Computed values

r²SCAN gives a (1 0 0) slab of Hf2N (Pnnm) (outermost layer a half layer of N, subsurface Hf) a tensile surface stress averaged over directions of 1.1 N/m.
HSE predicts that a randomly mixed alloy of Bi0.75Lu0.25VO4 (I4_1/amd) has a calculated band gap with spin-orbit coupling of 3.80 eV, a calculated gap bowing of 1.23 eV and a bowing with spin-orbit coupling of 1.29 eV.
r2SCAN with HSE06 band edges predicts that F on O's site in Sc2(SeO3)3 (P63/m) (site 12i at 0.17 0.75 0.58) has a transition level above valence band (+1/0) of 2.71 eV, a transition level below conduction band (+1/0) of 3.01 eV, a transition level above valence band (0/-1) of 3.53 eV and a transition level below conduction band (0/-1) of 2.19 eV.
r²SCAN predicts that a (10-10) slab of kagome FeSn (P6/mmm) (outermost layer Sn, subsurface 2 Fe and, on the other side, outermost layer FeSn, subsurface Sn) has a mean surface energy of 1.09 J/m² and a mean tensile surface stress averaged over directions of 0.8 N/m.
r2SCAN with HSE06 band edges predicts that interstitial H in Sr2CaWO6 (P21/c) (remark: further charges may be stable) has a zero phonon line (hole capture at charge 0) of 3.79 eV, a relaxation energy (hole capture at charge 0) of 0.99 eV, a mean phonon energy (hole capture at charge 0) of 78 meV, a lower bound on the Huang Rhys factor (hole capture at charge 0) of 12.7, a classical barrier to nonradiative capture (hole capture at charge 0) of 1.97 eV and an emission peak if radiative (hole capture at charge 0) of 2.80 eV.
r²SCAN predicts that a (0 0 1) slab of Ir4ZnB3 (Pmmm) (outermost layer a half layer of Zn, subsurface Ir, B and Ir) has a work function of 3.86 eV.
HSE predicts that N replacing O in Al2Ge2O7 (C2/c) (crystallographic site 8f, atomic coordinates (0.1, 0.08, 0.1)) has a transition level above valence band (+3/+2) of 0.90 eV, a transition level below conduction band (+3/+2) of 4.72 eV, a transition level above valence band (+2/+1) of 1.14 eV, a transition level below conduction band (+2/+1) of 4.48 eV, a transition level above valence band (+1/0) of 1.74 eV and a transition level below conduction band (+1/0) of 3.88 eV.
HSE gives N replacing Ge in Ga2GeSe (I-42d) (remark: further charges may be stable) a transition level above valence band (+1/-1) of 1.10 eV and a transition level below conduction band (+1/-1) of 0.10 eV.
HSE gives a C–vacancy defect pair (C_Si–v_Si) in alpha-quartz SiO2 (P3_221) (remark: C_Si–v_Si(-2) has rearranged away from the named sites; the host may rearrange around C_Si–v_Si(-2); C_Si–v_Si(-2) may not be converged; C_Si–v_Si(-3) may not be converged; C_Si–v_Si can rearrange into a lower defect) a transition level above valence band (-2/-3) of 5.57 eV and a transition level below conduction band (-2/-3) of 2.22 eV.
HSE gives a Br vacancy defect in InBr3 (R-3) a transition level above valence band (+1/-1) of 2.88 eV and a transition level below conduction band (+1/-1) of 0.93 eV.
r2SCAN+rVV10 gives a (0 0 1) slab of CsGdSiS4 (P2_12_12_1) (outermost layer Cs, subsurface S) a calculated gap at face of 3.02 eV.
r²SCAN predicts that a (0 2 1) slab of Li4Si2H (Cmmm) (outermost layer Li, subsurface Li and Si and, on the other side, outermost layer Li, subsurface Si) has a mean surface energy of 0.75 J/m² and a mean tensile surface stress averaged over directions of 0.1 N/m.
r2SCAN with HSE06 band edges gives N vacancy in Be2PN3 (Cmc21) (site 8b at 0.16 0.17 0.38, in the growth that favours it most) (remark: further charges may be stable) a formation energy with Fermi level in mid gap of 2.29 eV.
r2SCAN with HSE06 band edges predicts that F replacing O in Sr2ZnWO6 (P2_1/c) (4e (0.31, 0.24, 0.03)) (remark: further charges may be stable; The perfect crystal gains by a distortion that a defect or a carrier set off in another calculation, so it is probably unstable at 0 K, and these numbers are for the undistorted form) has a transition level above valence band (+1/0) of 3.60 eV and a transition level below conduction band (+1/0) of 0.98 eV.
Experiment gives BeTe (F-43m) a cohesive energy of 661 kJ/mol (heats of formation). Experiment gives BeTe (zincblende, F-43m) a density of 5.09 g/cm³ (calculated density). r2SCAN+rVV10 gives BeTe (R-3m) an energy above hull of 127 meV/atom, a cohesive energy of 3.53 eV/atom, a density of 4.45 g/cm³ and a formation energy with spin-orbit coupling of -0.323 eV/atom.
r2SCAN with HSE06 band edges predicts that Li replacing Mg in Mg2GeO4 (Pnma) (Wyckoff position 4a (0, 0, 0)) (remark: further charges may be stable) has a unpaired electrons (charge 0) of 1 and a unpaired electrons (charge -1) of 0.00.
r²SCAN predicts that the (001) surface of Sr3Hf2O7 (Ccce) (ending in 2 O over Sr3Hf2O3) has a surface energy of 1.18 J/m2.
r2SCAN with HSE06 band edges predicts that N vacancy in Sr2TaN3 (C2/c) (site 8f at 0.17 0.34 0.37) (remark: further charges may be stable) has a transition level above valence band (+2/+1) of 1.05 eV, a transition level below conduction band (+2/+1) of 2.46 eV, a transition level above valence band (+1/0) of 2.60 eV, a transition level below conduction band (+1/0) of 0.92 eV, a transition level above valence band (0/-1) of 3.17 eV and a transition level below conduction band (0/-1) of 0.35 eV.
r²SCAN gives a (1 0 1) slab of Ag2CuGeS4 (I-4) (outermost layer Ag, subsurface S) a work function of 5.19 eV.
r2SCAN with HSE06 band edges predicts that a Pb antisite on the Nb site in Pb2NbO2(SeO3)2Cl (P2_1) (remark: further charges may be stable) has a unpaired electrons (charge 0) of 1 and a unpaired electrons (charge -1) of 0.00.
PBE0 gives Si on Ga's site next to Zn on Ga's site in β-Ga2O3 (C2/m) a transition level above valence band (+1/0) of 1.10 eV.
r2SCAN with HSE06 band edges gives Si on As's site in SrZn2(AsO4)2 (P21/c) (site 4e at 0.06 0.08 0.75, in the growth that favours it most) (remark: further charges may be stable) a formation energy with Fermi level at valence band top (charge +1) of 1.82 eV, a formation energy with Fermi level at valence band top (charge 0) of 1.55 eV and a formation energy with Fermi level at valence band top (charge -1) of 3.59 eV.
HSE predicts that a Te vacancy defect in Nb3TeI7 (P3m1) has a transition level above valence band (+1/0) of 0.31 eV and a transition level below conduction band (+1/0) of 0.86 eV.
r2SCAN+rVV10 predicts that a randomly mixed alloy of CdS0.371Te0.629 (F-43m) has a volume of 30.7 Å³/atom.
r2SCAN with HSE06 band edges predicts that a Ba vacancy defect in Ba2Sc2(B2O5)(BO3)2 (C2/c) (at the allowed chemical potentials that minimize its formation energy) (remark: further charges may be stable) has a formation energy with Fermi level at valence band top (charge -1) of 4.76 eV and a formation energy with Fermi level at valence band top (charge -2) of 6.37 eV.
r2SCAN+rVV10 with HSE06 band edges gives P replacing S in Ag3TaS4 (P-43m) (at the allowed chemical potentials that minimize its formation energy) a formation energy with Fermi level at valence band top (charge 0) of 2.55 eV and a formation energy with Fermi level at valence band top (charge -1) of 3.63 eV.
HSE gives a Ga–Ga defect pair (Ga_Al–Ga_Al) in theta-Al2O3 (C2/m) (remark: some electrons of Ga_Al–Ga_Al(-2) may be the host's own; the host may rearrange around Ga_Al–Ga_Al(-2)) a net spin moment (charge -2) of 0 μB.
HSE predicts that Cu migration by the interstitial mechanism in SrTiO3 (tetragonal, charge +2, unpaired electrons: 1) (remark: this method missed its lab check) has a migration barrier (in all three dimensions) of 1.94 eV.
r²SCAN predicts that Ba3AlGe2 (Pnma) has an energy of formation of -0.57 eV/atom.
HSE gives YBr2Cl (C2/m) a calculated layer band gap of 5.42 eV.
r²SCAN predicts that a (1 0 3) slab of Ba2MnZn2As2O2 (I4/mmm) (outermost layer MnO, subsurface Ba and, on the other side, outermost layer Ba, subsurface Zn) has a mean surface energy of 0.70 J/m² and a mean tensile surface stress averaged over directions of 1.0 N/m.
r2SCAN with HSE06 band edges predicts that Mg replacing Nd in LiTlNd2Mo4O16 (C2/c) (remark: further charges may be stable; 4f levels left out) has a transition level above valence band (0/-1) of 1.01 eV and a transition level below conduction band (0/-1) of 2.80 eV.